Computed values

AlGaPSb (Pm, monoclinic) / DFT-PBEsol / density 4.281 g/cc / average nearest-neighbor distance ⟨dNN⟩ 2.428 angstrom / a-axis lattice constant 5.757 angstrom / b-axis length 4.093 angstrom / unit cell dimension c 8.212 angstrom / cell angle beta (conventional cell) 90.05 °
InH2F (P4/mmm, tetragonal) / revTPSS / density of states within about 0.2 eV of the Fermi energy 0.056 states/eV per atom
Re3Bi2S3 (P-62m) / DFT-PBEsol / density of states within about 0.2 eV of the Fermi energy 0.865 states/eV per atom
ordered In0.25Al0.75As (P-43m, cubic), +0.75% [001] uniaxial strain / GLLB-SC / electron effective mass 0.13 m_e
In2AlAsSb2 (P3m1, trigonal), (0001)-plane biaxial strain: +1% / r2SCAN+rVV10 / V/N 31.1 Å³ per atom
Pb2TiHfO6 (P4/mmm, tetragonal) / SevenNet-0 (machine-learned potential) / formation energy -2.44 eV per atom
Ga3B3N5As (P3m1, trigonal), (0001)-plane biaxial strain: -0.8% / PBE+D3(BJ) (remark: doubtful) / density of states within about 0.4 eV of the Fermi energy 0.114 states/eV per atom
ordered Zr0.5Hf0.5C (P4/mmm, tetragonal) / DFT-PBE / bulk modulus K 231 GPa